Crystal & Case & Method & Remark & Lowest segregation energy, referenced to a substitutional site in bulk Ir (negative values favour segregation) [eV] \\
\hline
P at the Σ9 (114)[1-10] symmetric tilt grain boundary in fcc Ir & one solute atom per 1.25 nm² & RPBE & the same calculation in r2SCAN missed its lab check & -2.04 \\
S at the Ir/TiN coincidence phase boundary with (111) planes facing each other and N-terminated TiN & one solute atom per 1.02 nm², with TiN strained 0.8% and 0.8% to fit a 16:13 surface-cell match at 13.9° rotation & PBEsol & not checked against measurements; an idealized interface, with no sites tried inside the TiN & -2.26 \\